## osmium monosilicide (OsSi) [Pm3̄m, #221], isolated 0.62 nm thick (110) slab, thickness of 3 atomic planes
r2SCAN meta-GGA results
density of states at the Fermi level: 0.492 states/(eV atom)

## Al [Fm-3m], randomly placed Zr atoms on Al sites, 2.9 per 100 lattice sites
DFT (PBEsol) results
density of states at the Fermi level: 0.42 states/(eV atom)

## copper (Cu) [Fm3̄m, #225], randomly distributed substitutional Ru on Cu sites, 12.0 for every 100 atomic sites of the perfect crystal
r2SCAN on PBEsol geometries results
density of states at the Fermi level: 0.49 states/(eV atom)

## hafnium(III) nitride (HfN) [Fm3̄m, #225], isolated 0.45 nm thick (100) slab, thickness of 2 atomic planes
PBEsol on rescaled r2SCAN geometries results
density of states at the Fermi level: 0.479 states/(eV atom)